Calculated properties

aminated monoclinic HfO2(001), with 3.8 bridging NH2 and 3.8 bridging OH per nm², recoil ejection of OH from the surface, individual trajectory after a 8.422 eV surface-normal kick toward the vacuum on OH as a whole, linked to the slab by 2 O–Hf bonds, its O located 1.69 Å below the uppermost atom, 1.06 nm² cell at 0 K | r2SCAN molecular dynamics | OH height at 51.53 fs relative to its initial position 3.50 Å | OH height at 63.35 fs relative to its initial position 4.03 Å | OH height at 75.2 fs relative to its initial position 4.53 Å